hydroxylated (101) face of α-cristobalite (SiO2) bearing 4.9 Q³ silanols per nm², etch step (*O)2HfF2 + HCl(g) → (*O)HfClF2···*OH (HCl adding across the Hf-O back bond; once the site has reacted with 1 HF; Hf in place of the reacting Si atom; the site also has a dative bond to *OH), cell area 1.63 nm² by HSE06-D3(BJ)//r2SCAN+rVV10 → theoretical Eg of the thin slab before reaction, surface states included 7.62 eV, vacuum-aligned HOMO level of the starting slab -9.23 eV, energy of the lowest unoccupied state of the initial slab, referenced to vacuum -1.62 eV, theoretical thin-slab bandgap (transition state, surface states included) 7.66 eV, theoretical gap between the highest occupied and lowest unoccupied levels of the thin slab with adsorbed products, including surface states 7.16 eV